Q: What does r2SCAN+rVV10 give for a surface Al atom (bonded to 4 O and F, and to O of the adsorbate; 1.9 Å below the adsorbate-free surface's top heavy atom) beside intact adsorbed CO2 on amorphous Al2O3 with 7.2 F per nm² (coverage 0.90 per nm²) (remark: one small patch, and a learned potential made the glass; the surface is metastable, as it has a lower form)?
A: The shortest bond length Al-O is 1.82 Å, the longest bond length Al-O is 1.99 Å, the bond length Al-F is 1.82 Å and the bond length Al-O (to the adsorbate) is 2.10 Å.